Simulation summary

| crystal | space group | theory | elastic constant C46 [GPa] |
|---|---|---|---|
| Ga3 Mg2 Zn1 | Cm, no. 8 | DFT-r2SCAN | 6.5 |